DFT results

| Compound | Space group | Theory | Volume [Å³ per atom] |
|---|---|---|---|
| rhombohedral In2Ga2AlAs5 | R3m, no. 160 | PET-MAD-S 1.6 (machine-learned potential) | 25.1 |